[HSE06+D3] ordered Ge0.1Si0.9 (R3m): V/N = 20 Å³/atom
[PBE0] Ca24Mg7AuO32 (C2/m): formation enthalpy = -2.8 eV/atom
[r2SCAN meta-GGA] Nb21Ti6C26 (Fm-3m): shear modulus of elasticity = 201 GPa, Young's modulus of elasticity = 489 GPa
[r2SCAN meta-GGA] Ga8In7Hf24B24(0001) surface (P321): ΔE_ads of undissociated H2O at the r²SCAN level = -0.26 eV